Calculated properties

| Compound | Theory | Minimum interfacial distance [Å] | Interface dipole [eV] |
|---|---|---|---|
| wurtz-stannite Cu₂CdSiSe₄(010) with a hexagonal NiSb(0001) overlayer | r²SCAN+rVV10 | 2.25 | 0.14 |
| trigonal Te(10-10) with a cubic LuMg(110) overlayer | r²SCAN+rVV10 | 2.69 | -0.87 |